r²SCAN+rVV10 predicts that a shorted capacitor of (0001)-oriented wurtzite-type AlN with (001)-oriented, LaO-terminated LaNiO3 electrodes (8 cation planes thick, cubic perovskite LaNiO3 strained to fit the film, abrupt single-domain model, planes counted from the interface that the polarization points away from) (remark: not checked against measurements; an electrode reconstructed) has a DOS at the Fermi level in cation layer 7 of 0.0035 per eV per cation and a DOS at the Fermi level in cation layer 8 of 0.0098 per eV per cation. r²SCAN+rVV10 gives a shorted capacitor of polar (Pca21) Hf0.5Zr0.5O2 (001) between W(110) electrodes (8 cation planes thick, ordered alloy, bcc W strained to fit the film, abrupt single-domain model, polarization counted from cubic fluorite, with 1/6 O added for each outermost cation at its top interface, polarized away from the top interface, planes counted from the interface that the polarization points away from) (remark: not checked against measurements) a DOS at the Fermi level in cation layer 7 of 0.0085 per eV per cation and a DOS at the Fermi level in cation layer 8 of 0.22 per eV per cation. r²SCAN+rVV10 predicts that a zero-bias junction of w-Al0.67Sc0.33N(0001) with Al-terminated RuAl(001) on both sides (8 cation planes thick, ordered alloy with zigzag chains of the rarer cation, CsCl-type RuAl strained to fit the film, abrupt single-domain model, planes counted from the interface that the polarization points away from) (remark: not checked against measurements; the electrode is strained by up to 5.5%) has a DOS at the Fermi level in cation layer 7 of 0.018 per eV per cation and a DOS at the Fermi level in cation layer 8 of 0.090 per eV per cation. r²SCAN+rVV10 gives (001)-oriented polar orthorhombic Hf0.5Zr0.5O2 (space group Pca2_1) between short-circuited tantalum-terminated TaC(111) electrodes (8 cation planes thick, ordered alloy, rock-salt TaC strained to fit the film, abrupt single-domain model, polarization counted from cubic fluorite, planes counted from the interface that the polarization points away from) (remark: not checked against measurements) a DOS at the Fermi level in cation layer 7 of 0.0085 per eV per cation and a DOS at the Fermi level in cation layer 8 of 0.19 per eV per cation.